{"formula": "α-cristobalite SiO2(101) surface with 4.9 single silanol groups per nm²", "case": "band of the O-H stretch of OH bonded to Hf and Sn (one mode per cell) at the reacting site after the step Sn-O-H* + HfCl4 → Sn-O-HfCl3* + HCl (earlier: SnCl4 binds at O-H and loses Cl as HCl, then H2O replaces the grafted group's Cl with OH, releasing HCl (three times)), simulation cell of 1.6 nm²", "xc": "PBEsol", "remark": "not checked against measurements; the product may have lower forms", "surface-normal component of the infrared intensity per cell [km/mol]": 0.2}